Computed values

compound; space group; case; functional; result
Sr₂TiRuO₆; #123; +4.5% [100]/[001] shear strain; DFT (PBE); "mean nearest-neighbor separation 2.113 Å; shortest center-to-vertex distance in the Sr coordination polyhedron 2.719 Å; maximum first-shell Sr–neighbour separation r_max 2.903 Å"
SnGe7Se5Te3; Pm; +4.5% biaxial strain in the (001) plane, other dimensions held; rev-vdW-DF2; "mean nearest-neighbor separation 2.655 Å; shortest center-to-vertex distance in the Se coordination polyhedron 2.555 Å; maximum first-shell Se–neighbour separation r_max 2.764 Å"
AuCuSn₈; #21; +1.5% [100]/[001] shear strain; DFT (r2SCAN); "mean nearest-neighbor separation 2.795 Å; shortest center-to-vertex distance in the Sn coordination polyhedron 2.768 Å; maximum first-shell Sn–neighbour separation r_max 3.153 Å"
Hg4SSeTe2; Pm; on the lattice of Cd4SSeTe2; DFT (PBEsol); "mean nearest-neighbor separation 2.629 Å; mean bond length between the Hg site and its 4 nearest neighbours 2.702 Å"
TaNbO₅; #11; uniaxial ε_[010] = -3.6%, ε_⊥ = 0; DFT (PBEsol); "mean nearest-neighbor separation 1.864 Å; shortest center-to-vertex distance in the Ta coordination polyhedron 1.853 Å; maximum first-shell Ta–neighbour separation r_max 2.191 Å"
ordered Hf₀.₇₅Ti₀.₂₅S₂; -; 2D slab, -1% equibiaxial in-plane strain; DFT (PBEsol); "mean nearest-neighbor separation 2.472 Å; vertical distance between the top and bottom atoms 2.988 Å; shortest center-to-vertex distance in the Hf coordination polyhedron 2.492 Å; maximum first-shell Hf–neighbour separation r_max 2.532 Å"
Co2SiO4; Fd-3m; +2.4% biaxial strain in the (110) plane, other dimensions held; DFT (PBEsol); "mean nearest-neighbor separation 1.793 Å; shortest center-to-vertex distance in the Co coordination polyhedron 2.093 Å; maximum first-shell Co–neighbour separation r_max 2.131 Å"
As; -; sheet, +1% biaxial strain in its plane; DFT-LDA; "mean nearest-neighbor separation 2.445 Å; vertical distance between the top and bottom atoms 2.395 Å; shortest center-to-vertex distance in the As coordination polyhedron 2.445 Å; maximum first-shell As–neighbour separation r_max 2.506 Å"